Simulation summary

DFT (LDA) gives HfSnS4 [P2/m] (remark: doubtful: it includes the strain energy of another functional's geometry) an alloy formation enthalpy from the P-3m1 parent compounds HfS2 and SnS2 of 68.88 meV per atom.